compound, space group, case, method, result
hcp Al, P63/mmc, "(10-10) surface, 7.4 Å film", PBEsol, mean density of states in a window of roughly ±0.4 eV centred on EF 0.466 states/eV per atom
Al2Sc2YN5, R3m, "O_N (site 5 of 5), sublattice concentration 1/20", r2SCAN, a-axis lattice constant 3.122 Å; unit-cell edge length c 38.22 Å; average distance from the dopant site to its 6 nearest neighbors 2.239 Å; atomic volume change ΔΩ/Ω0 -0.284 %
TiZrHfN3, Imm2, "(0 1 0) face, 8.9 Å slab", r2SCAN+SOC, mean density of states in a window of roughly ±0.2 eV centred on EF 0.433 states/eV per atom
ZnGeN2, P3m1, "(11-20) surface, 8.0 Å film", PBEsol, valence band maximum below the vacuum level 5.27 eV